We ran PBE0-D3(BJ)/SMD//B3LYP-D4 with no outer waters on the aqueous conversion of [Ag(C2O4)(H2O)2]⁻ (roughly tetrahedral, singlet, ligand bound by 2 carboxyl O) to [Ag(C2O4)(H2O)]⁻ (T-shaped, singlet, ligand bound by 2 carboxyl O) (balanced by liquid water; ligand, in any protonation state: oxalate) (remark: not checked against measurements) and found that its standard Gibbs energy change at 25 °C is -1.0 kJ/mol.

We ran r²SCAN-D4/SMD//B3LYP-D4 with no outer waters on the aqueous conversion of [Cu(OH)(H2O)5]⁺ (octahedral, doublet) to [Cu(OH)(H2O)4]⁺ (square pyramidal, doublet) (balanced with H2O(l)) (remark: not checked against measurements) and found that its standard Gibbs energy change at 25 °C is 2.1 kJ/mol.

When the aqueous conversion of [Y(NH2OH)(H2O)7]³⁺ (square antiprismatic, singlet, ligand bound by 1 O on N, protonated at amine N) to [Y(NH2OH)(H2O)8]³⁺ (tricapped trigonal prismatic, singlet, ligand bound by 1 O on N, protonated at amine N) (balanced by liquid water; ligand, in any protonation state: hydroxylamine) is calculated with PBE0-D3(BJ)/SMD//B3LYP-D4 with no outer waters (remark: not checked against measurements), the standard Gibbs energy change at 25 °C is 16.1 kJ/mol.

When the aqueous conversion of [La(C2O4)(H2O)7]⁺ (capped square antiprismatic, singlet, ligand bound by 2 carboxyl O) to [La(C2O4)(H2O)8]⁺ (tricapped trigonal prismatic, singlet, ligand bound by 1 carboxyl O) (balanced by liquid water; ligand, in any protonation state: oxalate) is calculated with r²SCAN-D4/SMD//B3LYP-D4 with no outer waters (remark: not checked against measurements), the standard Gibbs energy change at 25 °C is 24.5 kJ/mol.

We ran ωB97M-V/SMD//B3LYP-D4 with no outer waters on the aqueous conversion of [Sr(C2H4NO2)(H2O)7]⁺ (dodecahedral, singlet, ligand bound by 1 carboxyl O) to [Sr(C2H4NO2)(H2O)5]⁺ (pentagonal bipyramidal, singlet, ligand bound by 1 amine N and 1 carboxyl O) (balanced by liquid water; ligand, in any protonation state: glycinate) (remark: not checked against measurements) and found that its standard Gibbs energy change at 25 °C is 4.1 kJ/mol.

When the aqueous conversion of [Mn(C4H4O6)(H2O)3] (octahedral, sextet, ligand bound by 1 alcohol OH and 2 carboxyl O, protonated at alcohol O and coordinated alcohol O) to [Mn(C4H4O6)(H2O)5] (octahedral, sextet, ligand bound by 1 carboxyl O, protonated at alcohol O ×2) (balanced by liquid water; ligand, in any protonation state: L-tartrate) is calculated with PBE0-D3(BJ)/SMD//B3LYP-D4 with no outer waters (remark: not checked against measurements), the standard Gibbs energy change at 25 °C is 15.3 kJ/mol.

When the aqueous conversion of [Co(OH)4(H2O)2]⁻ (octahedral, singlet) to [Co(OH)4(H2O)]⁻ (trigonal bipyramidal, quintet) (balanced by liquid water) is calculated with PBE0-D3(BJ)/SMD//B3LYP-D4 with no outer waters (remark: not checked against measurements), the standard Gibbs energy change at 25 °C is -67.5 kJ/mol.

When the aqueous conversion of [Cu(NH3)2(H2O)4]²⁺ (octahedral, doublet) to [Cu(NH3)2(H2O)3]²⁺ (square pyramidal, doublet) (balanced with H2O(l)) is calculated with LC-ωPBE-D3(BJ)/SMD//B3LYP-D4 with no outer waters (remark: not checked against measurements), the standard Gibbs energy change at 25 °C is 0.5 kJ/mol.

We ran ωB97M-V/SMD//B3LYP-D4 with no outer waters on the aqueous conversion of [Ni(C2H3O2)(OH)(H2O)4] (octahedral, triplet, ligand bound by 1 carboxyl O) to [Ni(C2H3O2)(OH)(H2O)3] (octahedral, triplet, ligand bound by 2 carboxyl O) (balanced by liquid water; ligand, in any protonation state: acetate) (remark: not checked against measurements) and found that its standard Gibbs energy change at 25 °C is -3.2 kJ/mol.

We ran ωB97M-V/SMD//B3LYP-D4 with 12 explicit outer waters and a learned potential's vibrations on the aqueous conversion of [Hg(C3H4N2)(H2O)5]²⁺ (octahedral, singlet, ligand bound by 1 ring N, protonated at ring N) to [Hg(C3H4N2)(H2O)4]²⁺ (trigonal bipyramidal, singlet, ligand bound by 1 ring N, protonated at ring N) (balanced by liquid water; ligand, in any protonation state: pyrazole) (remark: not checked against measurements; unsure by about 10 kJ/mol) and found that its standard Gibbs energy change at 25 °C is 7.0 kJ/mol.

When [InCl3(H2O)3](aq) (distorted Oh, singlet) → [InCl3(H2O)2](aq) (TBP, singlet) (balanced with H2O(l)) is calculated with LC-ωPBE-D3(BJ)/SMD//B3LYP-D4 with no outer waters (remark: not checked against measurements), the standard Gibbs energy change at 25 °C is -2.0 kJ/mol.

When the aqueous conversion of [InCl3(H2O)3] (distorted octahedral, singlet) to [InCl3(H2O)] (tetrahedral, singlet) (balanced by liquid water) is calculated with LC-ωPBE-D3(BJ)/SMD//B3LYP-D4 with no outer waters (remark: not checked against measurements), the standard Gibbs energy change at 25 °C is 4.3 kJ/mol.

We ran PBE0-D3(BJ)/SMD//B3LYP-D4 with no outer waters on the aqueous conversion of [In(H3SiO4)(OH)(H2O)4]⁺ (octahedral, singlet, ligand bound by 1 O, protonated at O ×3) to [In(H3SiO4)(OH)(H2O)3]⁺ (square pyramidal, singlet, ligand bound by 1 O, protonated at O ×3) (balanced by liquid water; ligand, in any protonation state: silicate) (remark: not checked against measurements) and found that its standard Gibbs energy change at 25 °C is 14.9 kJ/mol.

We ran r²SCAN-D4/SMD//B3LYP-D4 with no outer waters on the aqueous conversion of [Cd(HO2)3(H2O)2]⁻ (distorted trigonal bipyramidal, singlet, ligand bound by 3 O, protonated at O ×3) to [Cd(HO2)3(H2O)]⁻ (tetrahedral, singlet, ligand bound by 3 O, protonated at O ×3) (balanced by liquid water; ligand, in any protonation state: peroxide) (remark: not checked against measurements) and found that its standard Gibbs energy change at 25 °C is 4.9 kJ/mol.

We ran PBE0-D3(BJ)/SMD//B3LYP-D4 with no outer waters on the aqueous conversion of [Pb(C2H4O7P2)(H2O)]²⁻ (distorted pyramidal, with the ion at the apex, singlet, ligand bound by 3 phosphoryl O, protonated at alcohol O) to [Pb(C2H4O7P2)(H2O)2]²⁻ (seesaw, singlet, ligand bound by 2 phosphoryl O, protonated at alcohol O) (balanced by liquid water; ligand, in any protonation state: 1-hydroxyethane-1,1-diphosphonate) (remark: not checked against measurements) and found that its standard Gibbs energy change at 25 °C is 6.0 kJ/mol.

We ran ωB97M-V/SMD//B3LYP-D4 with no outer waters on the aqueous conversion of [La(NH3)(OH)(H2O)7]²⁺ (tricapped trigonal prismatic, singlet) to [La(NH3)(OH)(H2O)5]²⁺ (pentagonal bipyramidal, singlet) (balanced with H2O(l)) (remark: not checked against measurements) and found that its standard Gibbs energy change at 25 °C is -10.6 kJ/mol.

We ran PBE0-D3(BJ)/SMD//B3LYP-D4 with no outer waters on the aqueous conversion of [CrCl2(OH)2(H2O)2]⁻ (octahedral, quartet) to [CrCl2(OH)2(H2O)]⁻ (square pyramidal, quartet) (balanced with H2O(l)) (remark: not checked against measurements) and found that its standard Gibbs energy change at 25 °C is 15.7 kJ/mol.

When the aqueous conversion of [WO2(C2H4NO2)(OH)(H2O)] (distorted octahedral, singlet, ligand bound by 1 O on N and 1 carbonyl O, protonated at amide N) to [WO2(C2H4NO2)(OH)] (trigonal bipyramidal, singlet, ligand bound by 1 O on N and 1 carbonyl O, protonated at amide N) (balanced by liquid water; ligand, in any protonation state: acetohydroxamate) is calculated with PBE0-D3(BJ)/SMD//B3LYP-D4 with no outer waters (remark: not checked against measurements), the standard Gibbs energy change at 25 °C is 3.6 kJ/mol.

When the aqueous conversion of [Zr(SO3)(OH)2(H2O)4] (dodecahedral, singlet, ligand bound by 2 O) to [Zr(SO3)(OH)2(H2O)3] (pentagonal bipyramidal, singlet, ligand bound by 2 O) (balanced by liquid water; ligand, in any protonation state: sulfite) is calculated with PBE0-D3(BJ)/SMD//B3LYP-D4 with no outer waters (remark: not checked against measurements), the standard Gibbs energy change at 25 °C is -29.1 kJ/mol.

We ran LC-ωPBE-D3(BJ)/SMD//B3LYP-D4 with no outer waters on the aqueous conversion of [Hf(C6H5O7)(OH)2(H2O)2]⁻ (capped octahedral, singlet, ligand bound by 1 alcohol O and 2 carboxyl O, protonated at carboxyl O) to [Hf(C6H6O7)(OH)3(H2O)]⁻ (octahedral, singlet, ligand bound by 1 alcohol O and 1 carboxyl O, protonated at carboxyl O ×2) (balanced by liquid water; ligand, in any protonation state: citrate) (remark: not checked against measurements) and found that its standard Gibbs energy change at 25 °C is 4.7 kJ/mol.

We ran LC-ωPBE-D3(BJ)/SMD//B3LYP-D4 with no outer waters on the aqueous conversion of [Ta(SO4)2(OH)(H2O)3] (dodecahedral, singlet, ligand bound by 4 sulfuryl O) to [Ta(HSO4)(SO4)(OH)2(H2O)2] (pentagonal bipyramidal, singlet, ligand bound by 3 sulfuryl O, protonated at sulfuryl O) (balanced by liquid water; ligand, in any protonation state: sulfate) (remark: not checked against measurements) and found that its standard Gibbs energy change at 25 °C is 5.8 kJ/mol.

We ran ωB97M-V/SMD//B3LYP-D4 with no outer waters on the aqueous conversion of [Ca(C2H6O7P2)(H2O)5] (capped trigonal prismatic, singlet, ligand bound by 2 phosphoryl O, protonated at alcohol O and phosphoryl O ×2) to [Ca(C2H6O7P2)(H2O)6] (dodecahedral, singlet, ligand bound by 2 phosphoryl O, protonated at alcohol O and phosphoryl O ×2) (balanced by liquid water; ligand, in any protonation state: 1-hydroxyethane-1,1-diphosphonate) (remark: not checked against measurements) and found that its standard Gibbs energy change at 25 °C is 4.6 kJ/mol.

When the aqueous conversion of [Ni(C6H15NO3)(H2O)2]²⁺ (octahedral, triplet, ligand bound by 3 alcohol OH and 1 amine N, protonated at coordinated alcohol O ×3) to [Ni(C6H15NO3)(H2O)3]²⁺ (octahedral, triplet, ligand bound by 2 alcohol OH and 1 amine N, protonated at alcohol O and coordinated alcohol O ×2) (balanced by liquid water; ligand, in any protonation state: triethanolamine) is calculated with LC-ωPBE-D3(BJ)/SMD//B3LYP-D4 with no outer waters (remark: not checked against measurements), the standard Gibbs energy change at 25 °C is 13.7 kJ/mol.

We ran ωB97M-V/SMD//B3LYP-D4 with no outer waters on the aqueous conversion of [Fe(C2H5NO2)(OH)(H2O)4]²⁺ (octahedral, sextet, ligand bound by 1 carboxyl O, protonated at amine N) to [Fe(C2H5NO2)(OH)(H2O)3]²⁺ (octahedral, sextet, ligand bound by 2 carboxyl O, protonated at amine N) (balanced by liquid water; ligand, in any protonation state: glycinate) (remark: not checked against measurements) and found that its standard Gibbs energy change at 25 °C is 11.8 kJ/mol.

We ran PBE0-D3(BJ)/SMD//B3LYP-D4 with no outer waters on the aqueous conversion of [Pb(H2O)6]²⁺ (distorted pentagonal pyramidal, singlet) to [Pb(H2O)3]²⁺ (trigonal pyramidal, singlet) (balanced with H2O(l)) (remark: not checked against measurements) and found that its standard Gibbs energy change at 25 °C is -2.8 kJ/mol.

When the formation of trigonal-bipyramidal [MgF(H2O)4]⁺(aq) from octahedral [MgF(H2O)5]⁺(aq) (both singlets) (balanced with H2O(l)) is calculated with PBE0-D3(BJ)/SMD//B3LYP-D4 with no outer waters (remark: not checked against measurements), the standard Gibbs energy change at 25 °C is 6.5 kJ/mol.

When the aqueous conversion of [Si(H2SiO4)(OH)3]⁻ (tetrahedral, singlet, ligand bound by 1 O, protonated at O ×2) to [Si(H3SiO4)(OH)4]⁻ (trigonal bipyramidal, singlet, ligand bound by 1 O, protonated at O ×3) (balanced by liquid water; ligand, in any protonation state: silicate) is calculated with ωB97M-V/SMD//B3LYP-D4 with 12 explicit outer waters and a learned potential's vibrations (remark: not checked against measurements; unsure by about 10 kJ/mol), the standard Gibbs energy change at 25 °C is 47.0 kJ/mol.

We ran PBE0-D3(BJ)/SMD//B3LYP-D4 with no outer waters on the aqueous conversion of [TiBr(OH)3(H2O)2] (distorted octahedral, singlet) to [TiBr(OH)3(H2O)] (trigonal bipyramidal, singlet) (balanced by liquid water) (remark: not checked against measurements) and found that its standard Gibbs energy change at 25 °C is 5.7 kJ/mol.

We ran ωB97M-V/SMD//B3LYP-D4 with no outer waters on the aqueous conversion of [Y(C6H4O2)(H2O)7]⁺ (capped square antiprismatic, singlet, ligand bound by 2 phenolic O) to [Y(C6H4O2)(H2O)5]⁺ (pentagonal bipyramidal, singlet, ligand bound by 2 phenolic O) (balanced by liquid water; ligand, in any protonation state: catecholate) (remark: not checked against measurements) and found that its standard Gibbs energy change at 25 °C is -13.4 kJ/mol.

When the aqueous conversion of [Ge(HO2)2(OH)2(H2O)] (trigonal bipyramidal, singlet, ligand bound by 2 O, protonated at O ×2) to [Ge(HO2)2(OH)2] (tetrahedral, singlet, ligand bound by 2 O, protonated at O ×2) (balanced by liquid water; ligand, in any protonation state: peroxide) is calculated with LC-ωPBE-D3(BJ)/SMD//B3LYP-D4 with no outer waters (remark: not checked against measurements), the standard Gibbs energy change at 25 °C is -14.0 kJ/mol.

We ran ωB97M-V/SMD//B3LYP-D4 with no outer waters on the aqueous conversion of [Ni(C2O4)2(H2O)2]²⁻ (octahedral, triplet, ligand bound by 4 carboxyl O) to [Ni(C2O4)2(H2O)]²⁻ (square pyramidal, triplet, ligand bound by 4 carboxyl O) (balanced by liquid water; ligand, in any protonation state: oxalate) (remark: not checked against measurements) and found that its standard Gibbs energy change at 25 °C is 20.0 kJ/mol.

We ran LC-ωPBE-D3(BJ)/SMD//B3LYP-D4 with no outer waters on the aqueous conversion of [CeF2(H2O)6]⁺ (dodecahedral, doublet) to [CeF2(H2O)5]⁺ (pentagonal bipyramidal, doublet) (balanced with H2O(l)) (remark: not checked against measurements) and found that its standard Gibbs energy change at 25 °C is -2.6 kJ/mol.